First-principles data

HfZr5Zn4 (P4/mmm)
functional: linear response in r2SCAN
electron-phonon coupling parameter λel-ph: 0.64

Cu3GaTe4 (Pmn21)
functional: Boltzmann equation in r2SCAN+rVV10
remark: without scattering by electrons; metallic, and in good metals electrons carry most of the heat; the lattice part leaves out scattering by electrons, so may be too high
r2SCAN Boltzmann-transport lattice thermal conductivity anisotropy (highest/lowest direction) at room temperature: 1.42
smallest eigenvalue of the κL tensor at room temperature (r2SCAN-BTE): 8.30 W m-1 K-1
average lattice thermal conductivity at room temperature from the Boltzmann transport equation with r2SCAN: 9.59 W m-1 K-1
average κ_lat (r2SCAN+vdW, 300 K, grain size 20 nm): 2.24 W m-1 K-1

Hf2ON2 (P1)
functional: r2SCANh
static dielectric constant κ: 23.6

HfTaB2 (Amm2)
functional: DFT (r2SCAN)
intermediate principal plasma energy normalized to the largest: 0.57
solar absorptance of a flat surface: 48 %
visible light transmission (VLT) at 200 nm film thickness: 0.00 %
−Re(ε)/Im(ε) at a wavelength of 555 nm: 0.00
reflectance R at λ = 555 nm: 49 %
absolute reflectance anisotropy between polarizations at 555 nm: 4 points

Mo2TcSe3I (P-1)
functional: r2SCAN+rVV10
formation energy: -0.63 eV/atom

(213)-oriented ScRuZn2 surface (I4/mmm)
functional: DFT (r2SCAN)
work function Φ: 3.85 eV

Nd2Zn2Ga3 (Cmcm), spin-orbit: if heavy
functional: DFT (r2SCAN)
electrical resistivity of a square nanowire 8 nm wide at room temperature (r2SCAN, with any SOC correction): 36.9 μΩ cm

SrIr2O6 (P-31m)
functional: r2SCAN+DMFT at 600 K
sensitivity of the electrical resistivity to a factor-of-ten decrease in the assumed scattering rate: 52 %

Ag2GeTe2Se (Cc)
functional: DFT (r2SCAN)
V/N: 28.1 Å³/atom

Zn2Sn2As3P (C2)
functional: r2SCAN+rVV10
volumetric mass density: 5.34 g/cm^3
signed distance to the hull of all other phases (positive above): 2 meV atom⁻¹
E_coh per atom: 3.13 eV/atom

KCuTe2 (P2_1/c), temperature: 300
functional: Boltzmann equation in the hybrid HSE06
average lattice thermal conductivity at room temperature (HSE06): 0.80 W m-1 K-1
phonon thermal conductivity κph in the direction where it is lowest, from the Boltzmann equation with HSE06 at room temperature: 0.35 W m-1 K-1
lattice thermal conductivity anisotropy ratio κ_max/κ_min at room temperature (BTE, HSE06): 2.81
avg. phonon linewidth/frequency (300 K, BTE, HSE06): 3.85 %
fractional contribution of the wave-like channel to κph at room temperature (BTE, HSE06 force constants): 10.75 %

(11-22)-oriented Zr2O surface (P312)
functional: DFT (r2SCAN)
surface energy σ: 1.69 J m⁻²